At the GGA-PBEsol level, CsCuMoS4 (F-43m) shows a wavenumber of the lowest-lying optical phonon at the Brillouin zone centre (negative if imaginary) of -79.74 cm-1.
At the AM05 level, Co2 Ni1 Pt1 (I4/mmm) shows a near-Fermi-level density of states (DOS, window half-width ≈ 0.2 eV) of 1.137 states/eV per atom, an average Fermi velocity of 2.989 10⁵ m/s, a spin polarisation of the electronic states near the Fermi level of -68.62 % and a largest local magnetic moment (spin contribution) of 1.693 Bohr magnetons.
At the LDA level, B4 N3 P1 (Pmm2) (remark: doubtful: the gap is so narrow that the bands may be inverted) shows an orientationally averaged effective hole mass (harmonic average) of 0.441 m0.
According to GGA-PBE, a free-standing 2D crystal of ordered Hf0.75Ti0.25Se2 (in-plane uniaxial ε = -0.5%, ⊥ shortest lattice translation) has an ionization energy of 5.43 eV.